Calculated properties

Fe_In-H complex near the amorphous Al<sub>2</sub>O<sub>3</sub>/bixbyite In<sub>2</sub>O<sub>3</sub>(001) interface, 3.7 Å deep in bixbyite-phase In<sub>2</sub>O<sub>3</sub>, relative to interface 1 / TASK (remark: one site in one model; shallow levels aren't counted) / stable defect charge q over the entire band gap of bixbyite-type In<sub>2</sub>O<sub>3</sub> 1 e
H_i defect in amorphous In-Ga-Zn oxide, cation ratio In:Ga:Zn = 1:3:6, 2-Zn environment, 13-site mean / DFT-HSE06 (remark: a learned potential made the glass; not checked against measurements; in r2SCAN it would probably ionise first at some sites) / lowest single-jump barrier, M–H → M′–H, charge -1 0.75 eV
amorphous SiO2 on β-Ga2O3(010), mean line of the regular O atoms inside the amorphous SiO2 in a stack / PBEsol on HSE06 geometries (remark: one small model of the interface) / standard deviation of the initial-state O 1s core-level shift across atoms 0.16 eV
amorphous ternary oxide containing gallium and zinc in a mole ratio of 1 to 2, Ga atom (bonded to 4 O; 2.29 Å from the defect) at interstitial H (charge -1; as a hydroxyl; nearest metals Ga at 2.3 Å, Zn at 2.4 Å, Ga at 2.7 Å, Ga at 2.8 Å and Zn at 2.9 Å) / LAK on r2SCAN geometries (remark: such values missed their lab check; a learned potential made the glass; metals trap two of the electrons, and in HSE06 such forms are almost never as stable as charge +1) / ⁷¹Ga C_Q 21.3 MHz
bare palladium (111) facet, etch step CH3F(g) → CH3 (on 1 Pd) + F (on 3 Pd) (CH3F breaking its C-F bond), A = 1.05 nm² per surface cell / r2SCAN+rVV10 (remark: r2SCAN+rVV10's magnetism here may be an artefact) / fluorine-carbon distance in the transition-state geometry, for the bond that breaks 1.87 Å / ν<sub>imag</sub> of the transition state (lower bound) 630 1/cm
the reaction SiH3* → SiH2* + H* on Si-terminated hexagonal MoSi2(10-11) / rev-vdW-DF2 (remark: this method missed its lab check) / activation barrier relative to the adsorbed reactant 0.00 eV
TiN/AlN/TiN stack in short circuit ((0001)-oriented wurtzite film, Ti-terminated (111) electrodes), sharp-interface monodomain model, 10 cation planes, TiN (NaCl prototype, Fm-3m) strained to the film's in-plane cell / TASK on r2SCAN+rVV10 geometries (remark: the same calculation in HSE06 missed its lab check; sensitive to spin) / electron barrier Φ<sub>e</sub> at the interface with negative bound polarization charge 2.71 eV / electron Schottky barrier height with polarization pointing toward the interface 3.29 eV / p-type Schottky barrier with polarisation pointing away from the interface 3.31 eV / hole barrier height for polarization directed toward the interface 2.73 eV
Si(nPr)(OMe)3 adsorbed on TiN(111), with a full layer of O in the places of the next N, and H on one O in three, coverage 0.62 per nm², intact / r2SCAN+rVV10 (remark: an idealized termination) / deformation energy of the substrate 0.12 eV / adsorbate distortion energy 0.12 eV / adsorbate-surface interaction energy E<sub>int</sub> at the adsorbed geometry -1.45 eV / non-local dispersion part of the adsorption energy -0.61 eV
amorphous MoO<sub>3</sub>, OH coverage 4.1 nm⁻² (native MoOx model), inhibitor layer of acetic acid (bound by AcOH + OH* → C2H3O2* + H2O), grafting density 0.7 molecules/nm², 1.46 nm² simulation cell / r2SCAN+rVV10 (remark: one patch of a glass that a learned potential made) / highest occupied Kohn-Sham eigenvalue of the slab, measured from the vacuum level -7.95 eV / vacuum-referenced conduction band minimum (CBM) of the slab -5.62 eV
zinc-blende ZnS(110), with one H2S for each top Zn, a third of them split into SH and H, etch step *Zn + *SH + HBr(g) → *Zn-Br + H2S(g) (HBr turning SH into H2S), A = 1.22 nm² per surface cell / r2SCAN+rVV10 (remark: the reference surface relaxed to a lower form; the saddle covers only part of the step) / Zn-Br separation at the saddle point (bond formed in the reaction) 2.77 Å / S-H separation at the saddle point (bond formed in the reaction) 1.40 Å / bromine-hydrogen distance in the transition-state geometry, for the bond that breaks 2.14 Å / sulfur-zinc distance in the transition-state geometry, for the bond that breaks 2.41 Å / ν<sub>imag</sub> of the transition state (lower bound) 48 1/cm
TiC/Al<sub>0.67</sub>Sc<sub>0.33</sub>N/TiC stack in short circuit ((0001)-oriented wurtzite film, Ti-terminated (111) electrodes), 8 cation layers thick, ordered alloy with minority cations in zigzag chains, rock-salt TiC strained to match the film, abrupt interfaces, single domain / PBEsol on r2SCAN+rVV10 geometries (remark: not checked against measurements; the electrode is strained by up to 7.1%; a band edge is near the Fermi level in r2SCAN+rVV10, so carriers may spill into the film) / out-of-plane electric field in the film (negative when opposite to the polarization) -2.1 MV/cm
reaction CH<sub>2</sub>CN* + O* → CHCN* + OH* on the Cu(111) surface / RPBE//rev-vdW-DF2 (remark: not checked against measurements) / surface reaction energy ΔE, each adsorbate in its own cell 0.25 eV
gaseous AlCl2(Me-amd), name: dichloro(N,N'-dimethylacetamidinato)aluminium / ωB97X-D3(BJ) / net atomic charge of aluminum in the Hirshfeld scheme 0.46 e / Hirshfeld (stockholder) charge of each Cl atom -0.25 e / Hirshfeld charge on the N,N'-dimethylacetamidinato ligand 0.05 e
gas-phase reaction Al(CH3)ClF → Al(CH3)Cl + F / a collision-limit estimate on CCSD(T)//PBE0-D3(BJ) with Lindemann falloff (remark: not checked against measurements) / log10 of the upper limit to the rate constant in s⁻¹ at 300 °C in 100 Pa of N<sub>2</sub> -43.1
gas-phase dissociative electron attachment e⁻ + RhCp(py) → RhCp⁻ + pyridine, py: pyridine / ωB97M-V//ωB97X-D3(BJ) (remark: not checked against measurements) / thermochemical onset at 0 K 1.38 eV
zinc-blende GaSb (F-43m), Si on Ga's site, charge +1, no free-carrier scattering / HSE06 (partly with r2SCAN force constants) + T-matrix and Boltzmann transport (remark: the same calculation in r2SCAN missed its lab check on dopants that give free carriers; the defect's scattering is probably a little low) / κ<sub>lat</sub>(300 K) at a defect concentration of 1×10¹⁷ cm⁻³ 40.8 W m-1 K-1 / lattice thermal conductivity at room temperature for a defect concentration of 1 × 10¹⁸ cm⁻³ 40.7 W m-1 K-1 / lattice thermal conductivity κ<sub>l</sub> (300 K, 1e19 defects/cm³) 40.0 W m-1 K-1 / κ<sub>ph</sub> (T = 300 K, N<sub>def</sub> = 1 × 10²⁰ cm⁻³) 34.8 W m-1 K-1 / k<sub>L</sub> (300 K, defect conc. 1e21 cm⁻³) 20.7 W m-1 K-1
Li + Sc system (two neutral atoms in free space), lowest state found, E(AB) − E(A) − E(B) / scalar-relativistic MP2 (remark: not checked against measurements) / interatomic potential at 0.3 Å 682.5 eV / interatomic potential at 0.35 Å 474.0 eV / interatomic potential at 0.4 Å 338.7 eV / interatomic potential at 0.45 Å 249.3 eV / interatomic potential at 0.5 Å 188.9 eV / interatomic potential at 0.6 Å 116.5 eV
amorphous SiO<sub>2</sub> surface with an OH density of 4.1 nm⁻², tricarbonyl(trimethylenemethane)ruthenium adsorbed on a full inhibitor layer of butanoic acid (bound by nPrCOOH + OH* → C4H7O2* + H2O; 3.4 per nm²), slab cell with a surface area of 1.45 nm² / transition-state theory on HSE06-D3(BJ)//r2SCAN+rVV10 (remark: not checked against measurements; one patch of a glass that a learned potential made; the slab has a lower form; with estimated vibrations) / Arrhenius activation energy for molecular desorption (250 °C) 0.57 eV / log10 k<sub>des</sub> (k<sub>des</sub> in s⁻¹) for desorption of the intact molecule at 150 °C 10.7 / log10 k<sub>des</sub> (k<sub>des</sub> in s⁻¹) for desorption of the intact molecule at 250 °C 12.0 / log10 k<sub>des</sub> (k<sub>des</sub> in s⁻¹) for desorption of the intact molecule at 350 °C 12.9
amorphous In-Ga-Zn oxide (In:Ga:Zn = 1:1:4), Zn atom (bonded to 4 O; 3.91 Å from the defect) at an O vacancy holding one H (charge -1; as H on metal; the missing O was bonded to 4 Zn; nearest metals Zn at 1.1 Å, Zn at 1.6 Å, Zn at 2.2 Å, Zn at 3.2 Å and Zn at 3.3 Å) / LAK on r2SCAN geometries (remark: such values missed their lab check; a learned potential made the glass; metals trap two of the electrons, and in HSE06 such forms are almost never as stable as charge +1; includes a lasting rearrangement of the glass; the sign means little, as η is near 1) / ⁶⁷Zn NMR quadrupolar coupling parameter C_Q -29.9 MHz
LaI (P63/mmc) / RPBE + Boltzmann transport with electron-phonon scattering (remark: the same calculation in r2SCAN missed its lab check; the structure isn't fully relaxed; without dispersion, so weakly bound layers or chains may lie too far apart) / phonon-limited electrical resistivity along a at 295 K 28.9 μΩ cm / phonon-limited electrical resistivity along c at 295 K 131 μΩ cm / electron-phonon resistivity ρ<sub>e</sub>-ph at 295 K (inverse of the orientationally averaged conductivity) 39.0 μΩ cm / electron mean free path at 295 K, ρλ/ρ<sub>ph</sub> 7.85 nm
gas-phase reaction GeBr2 → GeBr + Br / a collision-limit estimate on ωB97M(2)//PBE0-D3(BJ) (remark: not checked against measurements) / common logarithm of an upper bound on the high-pressure-limit rate constant in s⁻¹ at 200 °C -21.0 / common logarithm of an upper bound on the high-pressure-limit rate constant in s⁻¹ at 300 °C -14.6 / common logarithm of an upper bound on the high-pressure-limit rate constant in s⁻¹ at 400 °C -10.1
gaseous NiF, name: nickel monofluoride / binary-encounter-Bethe (BEB) theory on Hartree-Fock orbitals with an ωB97M-V threshold (remark: not checked against measurements; Hartree-Fock's electronic state may differ from DFT's) / 70 eV total electron ionisation (EI) cross-section 3.94 Å² / 100 eV total electron ionisation (EI) cross-section 4.09 Å² / 200 eV total electron ionisation (EI) cross-section 3.75 Å² / 500 eV total electron ionisation (EI) cross-section 2.59 Å² / 1000 eV total electron ionisation (EI) cross-section 1.71 Å²
ZrCp(NMe2)3 adsorbed on bare InP(110), coverage 0.68 per nm², intact / r2SCAN+rVV10 (remark: this method missed its lab check) / adsorption energy (negative if bound) -1.52 eV
the transition state of the gas-phase addition MoOF4 + N2H4 → Mo(NH2NH)(OH)F4, singlet path / ωB97X-D3(BJ) / imaginary-mode wavenumber (magnitude) 1602 1/cm / net charge of the first reactant fragment from Hirshfeld population analysis -0.37 e